DFT results

| Compound | System | Theory | Remark | ²H C_Q [MHz] | Electric-field-gradient (EFG) asymmetry η |
|---|---|---|---|---|---|
| low-density non-crystalline InGaZnO4 (mass density 5.53 g/cm³) | H atom (neighbours Ga at 1.68 Å (which has 4 O), In at 1.95 Å (4 O); nearest O at 2.31 and 2.46 Å) at an O vacancy holding one H (charge -1; as H on metal; the missing O was bonded to 2 In and 1 Ga; nearest metals In at 1.4 Å, In at 2.1 Å, Ga at 2.7 Å, Ga at 3.2 Å and Zn at 3.2 Å) | r²SCAN | such values missed their lab check, which had only other elements; a learned potential made the glass; it may ionize in a larger cell; metals trap two of the electrons, and in HSE06 such forms are almost never as stable as charge +1 | 0.070 | 0.21 |